DFT results

WSnS4 (space group Cm) by rev-vdW-DF2 -> computed E_g 0.00 eV
BiInCl6 (space group R-3) by vdW-DF-cx (remark: doubtful) -> hole eff. mass (directional harmonic avg.) 1.631 mₑ